First-principles data

AgScSe2 (silver scandium selenide) (space group P-3m1, No. 164); r2SCAN; density ρ: 5.91 g/cm3; signed distance to the hull of all other phases (positive above): -1 meV atom⁻¹; cohesive energy of the solid: 4.27 eV atom⁻¹ [experiment: AgScSe2 (orthorhombic, AgErSe2 type, P212121): density = 5.33 g/cm³ (X-ray density)]
rubidium calcium fluorocarbonate (space group P-62m, No. 189); r2SCAN; density ρ: 3.16 g/cm3; signed distance to the hull of all other phases (positive above): -15 meV atom⁻¹; cohesive energy of the solid: 5.46 eV atom⁻¹